{"formula": "Nb6Ta5Ti", "sg": "Immm", "xc": "DFT-r2SCAN", "average volume per atom [Å³/atom]": 18.0}
{"formula": "tetragonal Mn5Fe3Co4Sn2Si2", "sg": "I-42m, #121", "xc": "PET-OMat-S (machine-learned potential)", "average volume per atom [Å³/atom]": 12.2}
{"formula": "Li2CaBr4", "sg": "C2/m", "xc": "DFT-HSE06", "average volume per atom [Å³/atom]": 29.5}
{"formula": "tetragonal ScRuIn", "sg": "I4mm, #107", "xc": "PET-OMat-S (machine-learned potential)", "average volume per atom [Å³/atom]": 18.5}
{"formula": "tetragonal aluminum monoxide", "sg": "I4/mmm, #139", "xc": "SG4", "average volume per atom [Å³/atom]": 12.8}
{"formula": "orthorhombic MgZrN2", "sg": "Pnma, #62", "xc": "r2SCAN+D3(BJ)-ATM", "average volume per atom [Å³/atom]": 13.2}
{"formula": "monoclinic CoAu3Cu2Sn6", "sg": "C2/m, #12", "xc": "r2SCAN+rVV10", "average volume per atom [Å³/atom]": 20.0}
{"formula": "orthorhombic V3NiPt", "sg": "Cmcm, #63", "xc": "DFT-r2SCAN", "average volume per atom [Å³/atom]": 13.0}
{"formula": "rhombohedral WSTe", "sg": "R3m, #160", "xc": "r2SCAN+rVV10+SOC", "average volume per atom [Å³/atom]": 21.7}
{"formula": "ZrTi5Co4Si6", "sg": "Amm2", "xc": "HSE12s", "average volume per atom [Å³/atom]": 13.5}
{"formula": "Sc2NiIn2Sn4", "sg": "Cmmm", "xc": "PET-OMat-S (machine-learned potential)", "average volume per atom [Å³/atom]": 22.6}
{"formula": "In3Ga3S2Te4", "sg": "Cm", "xc": "rVV10", "average volume per atom [Å³/atom]": 31.6}
{"formula": "tetragonal CdZn3Se4", "sg": "I-42m, #121", "xc": "HSEsol", "average volume per atom [Å³/atom]": 23.6}
{"formula": "monoclinic MgNi6In5", "sg": "C2/m, #12", "xc": "DFT-PBEsol", "average volume per atom [Å³/atom]": 14.7}
{"formula": "MgHfTiAg", "sg": "Cmm2", "xc": "DFT-r2SCAN", "average volume per atom [Å³/atom]": 19.3}
{"formula": "monoclinic Y4Ga2O", "sg": "P21/m, #11", "xc": "DFT-PBEsol", "average volume per atom [Å³/atom]": 23.5}